Relaxed structures from a DFT study of these cases:
- N on Ge's site with added H near the interface of pseudomorphic Si0.5Ge0.5 on Si(001)
- N on Ge's site near the interface of pseudomorphic Si0.5Ge0.5 on Si(001)

They can include metastable forms and reference structures, such as a clean host or a free molecule. Learned potentials proposed many of the starting structures, and made any amorphous part.

A periodic cell (Ge59HNSi180, charge -1, net moment 1 μB), relaxed in r2SCAN:
241
Lattice="12.174 0 0 0 12.174 0 0 0 33.1968" pbc="T T T"
Ge 7.906 0.596 0.695
Si 11.586 1.82 0.684
Si 3.041 3.026 0.735
Si 6.669 4.264 0.675
Ge 10.34 5.471 0.676
Ge 1.828 6.672 0.719
Si 5.462 7.964 0.689
Ge 9.115 9.16 0.704
Ge 0.622 10.314 0.705
Si 4.263 11.574 0.726
Ge 0.022 0.023 2.118
Si 3.651 1.21 2.111
Ge 7.249 2.452 2.111
Ge 10.992 3.628 2.109
Si 2.41 4.821 2.115
Ge 6.069 6.107 2.052
Ge 9.78 7.316 2.135
Si 1.223 8.499 2.124
Si 4.889 9.762 2.092
Si 8.481 10.959 2.124
Si 1.864 0.617 3.514
Si 5.443 1.788 3.515
Ge 9.122 3.041 3.527
Si 0.625 4.259 3.525
Ge 4.226 5.48 3.499
Ge 7.89 6.723 3.526
Si 11.632 7.878 3.518
Ge 3.054 9.152 3.502
Si 6.682 10.357 3.5
Ge 10.314 11.556 3.509
Ge 1.223 2.427 4.944
Ge 4.86 3.62 4.931
Si 0.024 6.067 4.891
Si 3.645 7.315 4.896
Si 7.275 8.557 4.889
Ge 10.99 9.7 4.902
Si 2.471 11.005 4.898
Si 6.083 12.161 4.888
Ge 9.718 1.209 4.993
Ge 8.493 4.873 4.967
Si 7.838 0.61 6.323
Si 6.674 4.223 6.347
Ge 10.393 5.476 6.346
Ge 1.85 6.666 6.308
Ge 5.464 7.913 6.292
Ge 9.111 9.084 6.303
Ge 0.649 10.417 6.317
Si 4.278 11.585 6.27
Si 11.572 1.814 6.369
Si 3.045 3.051 6.356
Ge 3.674 1.203 7.723
Si 7.244 2.413 7.704
Si 10.989 3.623 7.721
Si 2.477 4.851 7.731
Ge 6.073 6.057 7.746
Si 9.717 7.286 7.745
Ge 1.206 8.531 7.729
Ge 4.851 9.78 7.722
Ge 8.54 10.973 7.708
Si 0.009 0.027 7.766
Si 1.838 0.605 9.119
Ge 9.108 3.004 9.051
Ge 0.65 4.236 9.126
Si 7.915 6.701 9.102
Si 10.375 11.528 9.108
Si 5.476 1.869 9.152
Si 4.248 5.438 9.157
Ge 11.526 7.907 9.163
Ge 3.026 9.146 9.196
Ge 6.706 10.377 9.169
Ge 9.768 1.169 10.496
Si 1.276 2.386 10.509
Ge 8.521 4.878 10.475
Si 0.006 6.063 10.52
Si 10.914 9.751 10.547
Si 2.4 11.009 10.537
Ge 6.134 0.088 10.596
Si 4.827 3.641 10.562
Ge 3.633 7.242 10.597
Ge 7.311 8.486 10.57
Ge 11.566 1.994 11.865
Ge 6.7 4.219 11.945
Ge 10.422 5.288 11.901
Ge 0.563 10.424 11.941
Ge 4.223 11.623 11.948
Si 7.999 0.644 12.002
Si 3.006 3.054 11.952
Si 1.76 6.622 11.959
Si 5.475 7.871 11.968
Si 9.142 9.131 11.964
Si 12.142 0.127 13.304
Ge 9.696 7.203 13.304
Ge 1.178 8.498 13.318
Ge 4.88 9.731 13.329
Si 8.589 10.973 13.338
Si 3.712 1.302 13.352
Si 7.576 2.511 13.392
H 11.048 3.335 13.398
Si 2.177 4.778 13.381
Ge 5.98 6.04 13.411
N 10.927 3.715 14.36
Ge 1.839 0.662 14.707
Ge 5.617 1.89 14.74
Ge 6.743 10.393 14.745
Si 10.388 11.604 14.725
Si 4.066 5.407 14.762
Si 7.872 6.647 14.765
Ge 11.494 7.935 14.777
Ge 3.036 9.08 14.768
Si 9.352 3.186 14.927
Si 0.342 4.218 14.905
Si 10.937 9.803 16.148
Si 6.095 0.025 16.168
Ge 9.725 1.21 16.191
Ge 1.217 2.458 16.225
Si 4.854 3.678 16.153
Si 8.495 4.917 16.223
Ge 12.15 6.12 16.245
Si 3.626 7.245 16.169
Ge 7.312 8.497 16.16
Ge 2.423 10.972 16.162
Si 6.661 4.284 17.541
Si 5.443 7.892 17.531
Si 9.147 9.159 17.545
Si 0.573 10.358 17.547
Si 4.279 11.585 17.536
Si 7.88 0.602 17.57
Si 11.558 1.806 17.607
Si 3.085 3.051 17.569
Si 10.297 5.509 17.613
Si 1.842 6.71 17.591
Si 3.661 1.217 18.921
Si 7.281 2.45 18.904
Si 10.935 3.656 18.93
Si 2.444 4.87 18.929
Si 6.072 6.099 18.921
Si 9.729 7.347 18.944
Si 1.206 8.543 18.919
Si 4.858 9.739 18.888
Si 8.505 10.958 18.923
Si 12.165 12.162 18.947
Si 1.829 0.609 20.281
Si 5.475 1.833 20.285
Si 9.107 3.049 20.279
Si 0.602 4.264 20.275
Si 4.258 5.487 20.293
Si 7.896 6.718 20.283
Si 11.565 7.927 20.293
Si 3.037 9.151 20.27
Si 6.678 10.339 20.271
Si 10.33 11.564 20.291
Si 9.722 1.223 21.641
Si 1.211 2.438 21.635
Si 4.865 3.658 21.647
Si 8.509 4.882 21.635
Si 12.171 6.091 21.639
Si 3.643 7.321 21.637
Si 2.434 10.965 21.647
Si 6.081 12.172 21.634
Si 7.286 8.53 21.651
Si 10.947 9.746 21.654
Si 7.903 0.606 23.002
Si 11.555 1.832 22.994
Si 3.034 3.05 22.999
Si 6.69 4.268 23.003
Si 10.34 5.483 22.995
Si 1.82 6.705 22.999
Si 5.463 7.92 23.007
Si 9.119 9.132 23.007
Si 0.603 10.358 23.004
Si 4.259 11.572 23.003
Si 12.165 0.009 24.361
Si 3.646 1.225 24.359
Si 7.298 2.437 24.359
Si 10.95 3.658 24.357
Si 2.428 4.877 24.358
Si 6.077 6.092 24.364
Si 9.731 7.305 24.362
Si 1.208 8.529 24.361
Si 4.862 9.746 24.365
Si 8.514 10.959 24.366
Si 1.819 0.618 25.718
Si 5.472 1.831 25.718
Si 9.126 3.044 25.719
Si 0.601 4.27 25.717
Si 4.253 5.48 25.721
Si 7.907 6.696 25.723
Si 11.557 7.919 25.722
Si 3.034 9.136 25.72
Si 6.688 10.349 25.724
Si 10.341 11.57 25.723
Si 6.079 0.004 27.078
Si 9.734 1.221 27.084
Si 1.213 2.445 27.078
Si 4.865 3.654 27.081
Si 8.516 4.868 27.082
Si 12.167 6.093 27.083
Si 3.643 7.307 27.077
Si 7.298 8.522 27.082
Si 10.949 9.744 27.084
Si 2.427 10.964 27.076
Si 7.904 0.611 28.44
Si 11.564 1.831 28.44
Si 3.039 3.049 28.44
Si 6.691 4.257 28.444
Si 10.341 5.479 28.442
Si 1.821 6.702 28.442
Si 5.47 7.909 28.435
Si 9.121 9.134 28.444
Si 0.606 10.356 28.437
Si 4.253 11.569 28.436
Si 0.006 0.007 29.801
Si 3.645 1.22 29.798
Si 7.295 2.43 29.808
Si 10.956 3.653 29.803
Si 2.435 4.877 29.801
Si 6.076 6.084 29.798
Si 9.726 7.304 29.8
Si 1.214 8.533 29.798
Si 4.863 9.737 29.787
Si 8.514 10.964 29.803
Si 11.557 7.919 31.147
Si 1.832 0.608 31.172
Si 5.461 1.828 31.167
Si 9.128 3.038 31.159
Si 0.615 4.256 31.159
Si 4.256 5.481 31.171
Si 7.896 6.695 31.16
Si 3.045 9.135 31.157
Si 6.68 10.35 31.152
Si 10.351 11.575 31.151
Si 9.764 1.222 32.522
Si 1.232 2.437 32.535
Si 4.843 3.648 32.538
Si 8.483 4.855 32.507
Si 0.001 6.092 32.49
Si 3.664 7.319 32.522
Si 7.276 8.524 32.513
Si 10.953 9.747 32.498
Si 2.467 10.959 32.529
Si 6.054 12.166 32.515

A periodic cell (Ge59HNSi180, charge -1, net moment 1 μB), relaxed in r2SCAN:
241
Lattice="12.174 0 0 0 12.174 0 0 0 33.1968" pbc="T T T"
Ge 7.92 0.574 0.711
Si 11.6 1.796 0.696
Si 6.682 4.244 0.686
Ge 10.355 5.448 0.681
Ge 1.845 6.649 0.733
Si 5.478 7.945 0.705
Ge 9.131 9.14 0.715
Ge 0.643 10.288 0.723
Si 4.28 11.552 0.747
Si 3.053 3 0.754
Si 3.661 1.181 2.139
Ge 7.259 2.432 2.125
Ge 11.006 3.606 2.118
Si 2.426 4.795 2.134
Ge 6.082 6.084 2.067
Ge 9.797 7.291 2.142
Si 1.246 8.47 2.147
Si 4.909 9.739 2.117
Si 8.498 10.935 2.142
Ge 0.037 12.17 2.134
Si 1.875 0.574 3.544
Si 5.458 1.768 3.538
Ge 9.138 3.013 3.538
Si 0.639 4.228 3.538
Ge 4.243 5.451 3.523
Ge 7.912 6.692 3.535
Si 11.649 7.844 3.531
Ge 3.082 9.11 3.534
Si 6.706 10.328 3.527
Ge 10.332 11.523 3.53
Si 0.038 6.032 4.907
Si 3.676 7.272 4.941
Si 7.3 8.516 4.908
Ge 11.004 9.656 4.921
Si 2.478 10.951 4.932
Si 6.108 12.142 4.906
Ge 9.737 1.181 5.006
Ge 1.238 2.396 4.96
Ge 4.876 3.596 4.966
Ge 8.512 4.841 4.982
Si 7.866 0.586 6.349
Ge 1.859 6.624 6.332
Ge 5.516 7.854 6.336
Ge 9.134 9.025 6.332
Si 4.301 11.548 6.273
Si 11.591 1.777 6.388
Si 3.05 3.025 6.383
Si 6.706 4.189 6.376
Ge 10.412 5.436 6.367
Ge 0.654 10.339 6.361
Ge 3.707 1.168 7.721
Si 7.283 2.39 7.743
Si 11.01 3.586 7.745
Ge 4.875 9.742 7.718
Ge 8.552 10.923 7.705
Si 2.475 4.822 7.77
Ge 6.139 6.001 7.817
Si 9.738 7.225 7.791
Ge 1.196 8.443 7.802
Si 0.029 12.154 7.771
Si 1.879 0.542 9.102
Ge 9.156 2.976 9.107
Si 10.396 11.447 9.092
Si 5.497 1.84 9.16
Ge 0.646 4.188 9.184
Si 4.263 5.414 9.167
Si 7.997 6.624 9.214
Ge 3.055 9.111 9.189
Ge 6.721 10.338 9.171
Ge 11.514 7.781 9.274
Ge 9.753 1.07 10.474
Si 1.346 2.323 10.488
Si 2.436 10.964 10.534
Ge 6.143 0.052 10.595
Si 4.83 3.617 10.553
Ge 3.674 7.233 10.592
Ge 7.33 8.464 10.588
Si 10.934 9.697 10.562
Ge 8.608 4.786 10.655
Si 0.017 5.935 10.703
Ge 11.683 1.632 11.774
Ge 0.613 10.326 11.924
Si 7.989 0.634 12.008
Si 3.03 3.033 11.959
Ge 6.657 4.213 11.966
Si 1.834 6.617 11.98
Si 5.49 7.875 11.982
Si 9.136 9.173 11.969
Ge 4.237 11.607 11.954
Ge 10.412 5.356 12.294
H 11.266 2.876 12.532
Ge 1.209 8.463 13.344
Ge 4.893 9.732 13.341
Si 3.725 1.287 13.351
Si 7.535 2.509 13.369
Si 2.233 4.785 13.365
Ge 5.983 6.055 13.426
Ge 9.655 7.361 13.431
Si 8.587 10.991 13.359
Si 0.039 12.131 13.35
N 10.775 4.22 13.917
Ge 1.858 0.668 14.716
Ge 5.606 1.901 14.749
Si 9.389 3.367 14.677
Si 0.225 4.341 14.664
Si 10.39 11.624 14.734
Si 4.081 5.428 14.779
Si 7.833 6.699 14.819
Ge 11.52 8.005 14.832
Ge 3.051 9.102 14.786
Ge 6.74 10.418 14.761
Ge 9.786 1.371 16.045
Ge 1.101 2.547 16.077
Si 6.104 0.056 16.174
Si 4.848 3.695 16.153
Si 8.501 4.926 16.185
Ge 12.154 6.124 16.214
Si 3.63 7.266 16.183
Ge 7.292 8.547 16.201
Si 10.941 9.862 16.192
Ge 2.441 10.996 16.184
Si 7.934 0.698 17.482
Si 3.006 3.1 17.484
Si 6.667 4.303 17.524
Si 4.293 11.616 17.548
Si 11.554 1.859 17.57
Si 10.297 5.526 17.584
Si 1.833 6.729 17.582
Si 5.432 7.923 17.556
Si 9.15 9.191 17.562
Si 0.587 10.398 17.569
Si 12.165 0.042 18.929
Si 3.621 1.272 18.872
Si 7.291 2.479 18.884
Si 10.933 3.688 18.918
Si 2.434 4.89 18.911
Si 6.081 6.117 18.913
Si 9.735 7.361 18.932
Si 1.205 8.563 18.917
Si 4.856 9.772 18.902
Si 8.526 11.036 18.878
Si 5.458 1.867 20.241
Si 6.698 10.391 20.243
Si 1.826 0.645 20.271
Si 9.11 3.075 20.271
Si 0.6 4.287 20.27
Si 4.258 5.499 20.275
Si 7.904 6.738 20.276
Si 11.566 7.944 20.289
Si 3.035 9.171 20.274
Si 10.337 11.603 20.277
Si 6.069 0.034 21.609
Si 9.724 1.25 21.637
Si 1.211 2.464 21.635
Si 4.868 3.676 21.634
Si 8.515 4.903 21.633
Si 0.001 6.111 21.639
Si 3.647 7.334 21.627
Si 7.3 8.567 21.626
Si 10.948 9.773 21.639
Si 2.429 10.991 21.637
Si 7.897 0.629 22.987
Si 11.558 1.849 22.995
Si 3.041 3.066 22.994
Si 6.694 4.283 22.996
Si 10.346 5.498 22.996
Si 1.828 6.718 22.996
Si 5.476 7.942 22.987
Si 9.126 9.153 22.998
Si 0.603 10.376 22.997
Si 4.26 11.59 22.991
Si 12.167 0.023 24.36
Si 3.65 1.238 24.355
Si 7.302 2.452 24.356
Si 10.955 3.672 24.36
Si 2.436 4.889 24.357
Si 6.086 6.111 24.353
Si 9.737 7.322 24.358
Si 1.214 8.543 24.355
Si 4.866 9.761 24.353
Si 8.512 10.978 24.355
Si 1.826 0.625 25.718
Si 5.479 1.837 25.718
Si 9.132 3.051 25.72
Si 0.611 4.277 25.72
Si 4.264 5.491 25.718
Si 7.914 6.704 25.72
Si 11.565 7.927 25.72
Si 3.043 9.145 25.715
Si 6.693 10.356 25.719
Si 10.342 11.579 25.72
Si 6.086 0.007 27.079
Si 9.74 1.225 27.087
Si 1.221 2.449 27.081
Si 4.874 3.66 27.081
Si 8.523 4.873 27.083
Si 0.001 6.099 27.084
Si 3.651 7.314 27.076
Si 7.304 8.527 27.082
Si 10.954 9.75 27.083
Si 2.436 10.969 27.076
Si 7.913 0.607 28.444
Si 11.574 1.828 28.444
Si 3.051 3.048 28.443
Si 6.701 4.255 28.448
Si 10.352 5.477 28.445
Si 1.831 6.701 28.445
Si 5.479 7.907 28.439
Si 9.13 9.132 28.446
Si 0.615 10.355 28.439
Si 4.262 11.566 28.44
Si 0.017 0.003 29.808
Si 3.655 1.215 29.805
Si 7.304 2.424 29.814
Si 10.965 3.648 29.809
Si 2.445 4.872 29.807
Si 6.085 6.078 29.805
Si 9.736 7.299 29.805
Si 1.224 8.53 29.804
Si 4.873 9.732 29.794
Si 8.524 10.957 29.81
Si 1.845 0.596 31.183
Si 5.473 1.815 31.178
Si 9.139 3.025 31.167
Si 0.628 4.243 31.167
Si 4.268 5.468 31.182
Si 7.907 6.685 31.167
Si 11.571 7.907 31.155
Si 3.057 9.124 31.168
Si 6.692 10.338 31.162
Si 10.365 11.562 31.161
Si 9.776 1.207 32.533
Si 1.245 2.422 32.547
Si 8.493 4.84 32.515
Si 0.016 6.077 32.498
Si 3.678 7.305 32.534
Si 7.288 8.51 32.523
Si 10.97 9.732 32.51
Si 2.483 10.945 32.544
Si 6.065 12.15 32.529
Si 4.852 3.63 32.551

A periodic cell (Ge59HNSi180, charge -1, net moment 1 μB), relaxed in r2SCAN:
241
Lattice="12.174 0 0 0 12.174 0 0 0 33.1968" pbc="T T T"
Ge 7.914 0.6 0.695
Si 11.594 1.823 0.684
Si 3.047 3.029 0.736
Si 6.678 4.27 0.677
Ge 10.347 5.476 0.677
Ge 1.835 6.676 0.721
Si 5.468 7.968 0.691
Ge 9.122 9.165 0.705
Ge 0.631 10.315 0.705
Si 4.271 11.577 0.728
Ge 0.034 0.026 2.115
Si 3.66 1.213 2.112
Ge 7.262 2.458 2.109
Ge 11.004 3.634 2.107
Si 2.419 4.825 2.115
Ge 6.081 6.115 2.056
Ge 9.79 7.323 2.136
Si 1.234 8.503 2.128
Si 4.899 9.767 2.094
Si 8.49 10.965 2.126
Si 1.874 0.62 3.515
Si 5.457 1.796 3.51
Ge 9.135 3.047 3.525
Si 0.635 4.264 3.525
Ge 4.236 5.486 3.499
Ge 7.904 6.735 3.53
Si 11.642 7.885 3.521
Ge 3.066 9.158 3.505
Si 6.691 10.363 3.503
Ge 10.328 11.56 3.506
Ge 1.235 2.432 4.942
Ge 4.876 3.626 4.928
Si 0.035 6.074 4.891
Si 3.662 7.32 4.898
Si 7.294 8.571 4.896
Ge 11.002 9.708 4.906
Si 2.479 11.01 4.902
Si 6.093 12.172 4.885
Ge 9.738 1.213 4.986
Ge 8.511 4.882 4.964
Si 7.86 0.611 6.311
Si 3.06 3.058 6.349
Si 6.693 4.229 6.34
Ge 10.408 5.484 6.35
Ge 1.863 6.677 6.304
Ge 5.485 7.917 6.294
Ge 9.129 9.1 6.319
Ge 0.658 10.424 6.327
Si 4.286 11.603 6.267
Si 11.586 1.821 6.371
Ge 3.672 1.217 7.732
Si 7.275 2.414 7.681
Si 11.003 3.629 7.723
Si 2.496 4.861 7.717
Ge 6.111 6.061 7.747
Ge 1.212 8.532 7.736
Ge 4.872 9.797 7.705
Ge 8.564 10.998 7.724
Si 0.019 0.038 7.776
Si 9.734 7.295 7.752
Ge 9.121 3.008 9.049
Si 1.83 0.638 9.143
Si 5.512 1.86 9.118
Ge 0.674 4.256 9.114
Si 4.271 5.451 9.133
Si 7.951 6.688 9.123
Si 10.394 11.56 9.141
Ge 11.537 7.908 9.182
Ge 3.041 9.188 9.17
Ge 6.722 10.375 9.164
Ge 9.807 1.217 10.539
Si 1.242 2.424 10.538
Si 4.897 3.645 10.503
Ge 8.603 4.876 10.505
Si 12.169 6.045 10.535
Ge 3.681 7.289 10.545
Si 2.4 11.032 10.54
Ge 6.146 0.084 10.583
Ge 7.34 8.489 10.566
Si 10.921 9.76 10.555
Si 3.088 3.027 11.867
Ge 6.738 4.214 11.925
Si 1.788 6.72 11.878
Ge 0.547 10.492 11.947
Ge 4.232 11.631 11.944
Si 8.007 0.621 11.991
Ge 11.512 2.211 11.99
Ge 10.536 5.065 11.996
Si 5.5 7.884 11.958
Si 9.17 9.09 11.976
Si 2.528 4.908 13.159
Si 12.097 0.208 13.319
Ge 9.739 7.114 13.28
Ge 1.181 8.546 13.314
Ge 4.892 9.737 13.323
Si 8.599 10.947 13.334
Si 3.708 1.307 13.351
Si 7.527 2.471 13.377
Ge 6.046 6.052 13.387
H 1.186 4.417 13.872
N 10.814 3.636 14.457
Ge 1.828 0.653 14.69
Ge 5.598 1.874 14.744
Ge 6.75 10.388 14.746
Si 10.375 11.601 14.736
Si 4.17 5.443 14.785
Si 7.912 6.639 14.768
Ge 11.491 7.94 14.751
Ge 3.047 9.093 14.762
Si 9.275 3.128 14.902
Si 0.045 4.096 15.141
Si 10.933 9.795 16.143
Si 6.085 0.012 16.174
Ge 9.677 1.184 16.202
Si 4.853 3.662 16.161
Si 8.456 4.879 16.216
Si 3.629 7.263 16.172
Ge 7.316 8.488 16.155
Ge 2.419 10.973 16.161
Ge 1.216 2.395 16.256
Ge 12.135 6.157 16.252
Si 5.447 7.894 17.537
Si 9.143 9.152 17.547
Si 0.566 10.351 17.543
Si 4.27 11.581 17.54
Si 7.855 0.581 17.594
Si 11.521 1.777 17.614
Si 3.075 3.057 17.577
Si 6.64 4.284 17.562
Si 10.267 5.496 17.6
Si 1.845 6.703 17.591
Si 3.654 1.216 18.924
Si 7.269 2.443 18.913
Si 10.925 3.65 18.922
Si 2.434 4.87 18.938
Si 6.054 6.098 18.934
Si 9.714 7.333 18.942
Si 1.202 8.537 18.918
Si 4.852 9.736 18.893
Si 8.492 10.94 18.937
Si 12.149 12.145 18.955
Si 1.817 0.605 20.279
Si 5.465 1.829 20.294
Si 9.1 3.044 20.279
Si 0.588 4.258 20.274
Si 4.245 5.487 20.305
Si 7.884 6.713 20.289
Si 11.555 7.917 20.286
Si 3.03 9.146 20.273
Si 6.668 10.328 20.284
Si 10.317 11.551 20.301
Si 9.716 1.218 21.643
Si 1.203 2.434 21.636
Si 8.503 4.876 21.638
Si 12.164 6.087 21.64
Si 3.632 7.32 21.646
Si 2.428 10.962 21.647
Si 6.074 12.168 21.64
Si 4.856 3.655 21.654
Si 7.276 8.521 21.662
Si 10.939 9.733 21.656
Si 7.898 0.603 23.005
Si 11.549 1.828 22.996
Si 3.026 3.046 23.003
Si 6.685 4.264 23.008
Si 10.334 5.479 22.997
Si 1.81 6.702 23.004
Si 5.455 7.914 23.016
Si 9.113 9.125 23.012
Si 0.596 10.353 23.004
Si 4.252 11.568 23.007
Si 12.161 0.006 24.362
Si 3.641 1.222 24.362
Si 7.295 2.434 24.363
Si 10.946 3.655 24.358
Si 2.423 4.874 24.362
Si 6.073 6.087 24.37
Si 9.727 7.3 24.367
Si 1.203 8.527 24.366
Si 4.857 9.744 24.37
Si 8.511 10.956 24.368
Si 1.816 0.615 25.72
Si 5.469 1.829 25.721
Si 9.123 3.042 25.721
Si 0.597 4.268 25.721
Si 4.249 5.476 25.725
Si 7.903 6.693 25.727
Si 11.553 7.917 25.726
Si 3.031 9.134 25.724
Si 6.686 10.347 25.726
Si 10.338 11.568 25.725
Si 6.079 0.003 27.081
Si 9.734 1.22 27.086
Si 1.212 2.444 27.08
Si 4.864 3.652 27.085
Si 8.515 4.866 27.085
Si 12.166 6.092 27.086
Si 3.642 7.306 27.08
Si 7.298 8.521 27.084
Si 10.948 9.744 27.087
Si 2.427 10.963 27.078
Si 7.904 0.611 28.442
Si 11.565 1.831 28.442
Si 3.039 3.048 28.443
Si 6.691 4.257 28.446
Si 10.342 5.479 28.445
Si 1.821 6.702 28.445
Si 5.47 7.908 28.437
Si 9.121 9.135 28.446
Si 0.606 10.356 28.439
Si 4.253 11.569 28.439
Si 0.01 0.008 29.803
Si 3.648 1.221 29.801
Si 7.298 2.431 29.81
Si 10.959 3.654 29.805
Si 2.438 4.877 29.803
Si 6.079 6.084 29.801
Si 9.729 7.305 29.802
Si 1.217 8.534 29.8
Si 4.866 9.737 29.789
Si 8.517 10.965 29.805
Si 11.561 7.921 31.149
Si 1.836 0.609 31.174
Si 5.465 1.831 31.169
Si 9.132 3.04 31.161
Si 0.619 4.258 31.161
Si 4.26 5.482 31.173
Si 7.899 6.698 31.161
Si 3.049 9.136 31.159
Si 6.684 10.351 31.154
Si 10.356 11.576 31.152
Si 9.771 1.224 32.522
Si 1.239 2.439 32.536
Si 4.85 3.651 32.541
Si 8.49 4.859 32.508
Si 0.007 6.095 32.492
Si 3.67 7.321 32.524
Si 7.282 8.527 32.514
Si 10.96 9.749 32.5
Si 2.475 10.961 32.53
Si 6.06 12.169 32.516
